monoclinic HfO2(010) between TiN(001) electrodes with 7.5 more O per nm², O on N's site (0.3 Å into the electrode from the electrode's outer plane; nearest its centre are O at 0.0 Å, Ti at 2.0 Å and Ti at 2.0 Å) in a stack | PBEsol on r2SCAN geometries (remark: atoms' shifts narrowly missed their lab check; one small model of the interface) | defect-induced ΔEB(N 1s) (initial state, one atom 2.9 Å from the defect center, higher of 2 distinct values there) 0.22 eV | defect-induced initial-state Ti 2p CLS of a single atom at 2.9 Å from the centre of the defect 0.00 eV | defect-induced initial-state N 1s CLS of a single atom at 3.0 Å from the centre of the defect 0.01 eV | defect-induced initial-state N 1s CLS of a single atom at 3.1 Å from the centre of the defect -0.02 eV | defect-induced initial-state O 1s CLS of a single atom at 3.1 Å from the centre of the defect 0.07 eV | defect-induced initial-state N 1s CLS of a single atom at 3.2 Å from the centre of the defect -0.01 eV
Si3N4/GaN stack with interfaces on the polar GaN faces, N dangling bond (backed by three Ga) (charge 0; spin moment 1 μB; 1.0 Å into the GaN from the interface at the N face (000-1) of GaN; nearest its centre are N at 0.0 Å, Ga at 1.9 Å and Ga at 1.9 Å) in a stack | PBEsol on HSE06 geometries (remark: atoms' shifts narrowly missed their lab check; one small model of the interface) | defect-induced initial-state N 1s CLS of a single atom at 3.4 Å from the centre of the defect 0.21 eV
SiO2/GaN stack with interfaces on the polar GaN faces, Ga dangling bond (backed by three N) with Si in place of the Ga (charge 0; 0.6 Å into the GaN from the interface at the Ga face (0001) of GaN; nearest its centre are Si at 0.0 Å, N at 1.9 Å and N at 1.9 Å) in a stack | PBEsol on HSE06 geometries (remark: atoms' shifts narrowly missed their lab check; one small model of the interface) | defect-induced initial-state N 1s CLS of a single atom at 3.5 Å from the centre of the defect -0.04 eV
HfO2 on GaN(0001), N dangling bond (backed by three Ga) (charge -1; 1.1 Å into the GaN from the interface at the N face (000-1) of GaN; nearest its centre are N at 0.0 Å, Ga at 1.8 Å and Ga at 1.9 Å) in a stack | PBEsol on HSE06 geometries (remark: atoms' shifts narrowly missed their lab check; one small model of the interface) | defect-induced initial-state N 1s CLS of a single atom at 0.0 Å from the centre of the defect -1.40 eV | defect-induced initial-state Ga 2p CLS of a single atom at 1.8 Å from the centre of the defect -0.56 eV | initial-state contribution to the defect-induced Ga 2p binding-energy shift ΔEB, averaged over 2 atoms at a distance of 1.9 Å from the defect center -0.61 eV | defect-induced initial-state O 1s CLS of a single atom at 3.0 Å from the centre of the defect -0.16 eV | defect-induced initial-state Ga 2p CLS of a single atom at 3.0 Å from the centre of the defect -0.34 eV | initial-state N 1s chemical shift caused by the defect, mean over 3 atoms at d = 3.1 Å from the defect's centre, the 3rd highest of 3 groups there -0.38 eV